Computed values

According to PBEsol+D3(BJ), a substitutional Sn impurity at the Ga site (SnGa) in tetragonal GaNaGeO4 (#82) (1 in 5) (remark: doubtful: it includes the strain energy of another functional's geometry) has a substitution energy of 2.56 eV.
According to DFT (PBEsol), a substitutional Al impurity at the In site (AlIn) in orthorhombic InZn3Au4 (#51) (1 in 4) has a substitution energy of -0.67 eV.